Simulation summary

With TPSS, we obtain for iron monosilicide (Pm-3m) (-1% biaxial strain in the (110) plane) a mean Fermi velocity of 1.570 10⁵ m/s, an energy relative to the unstrained cell of 3.075 meV/atom and a mean in-plane stress, positive in tension of -4.834 GPa.
With r²SCAN, we obtain for B2 MnPd (Pm-3m) (-1.2% biaxial strain in the (001) plane) (remark: not the ground state; doubtful) a mean Fermi velocity of 5.753 10⁵ m/s and an energy relative to the unstrained cell of -5.549 meV/atom.
With r²SCAN, we obtain for PdPtCa2 (Fm-3m) (remark: doubtful) a mean Fermi velocity of 5.688 10⁵ m/s.
Calculations on HfTiC2 (P4/mmm) with GGA-PBEsol yield a mean Fermi velocity of 5.182 10⁵ m/s.